Calculations on NaRhF6 in R-3 (-0.8% biaxial strain in the (0001) plane) with SevenNet-0 (machine-learned potential) (remark: doubtful: it relaxed to a cell whose proportions differ from the given one's by over 8%; without LO-TO splitting) yield a highest optical phonon frequency at Γ of 600 cm^-1.

Calculations on Z phase (NbCrN) (+3% shear, axes [100] and [001]) with DFT (r2SCAN) (remark: without LO-TO splitting) yield a highest optical phonon frequency at Γ of 576 cm^-1.